First-principles data

GFN1-xTB (tight binding) predicts that ordered Hf0.25Ti0.75O2 in Cm, no. 8 has a calculated bandgap of 1.90 eV.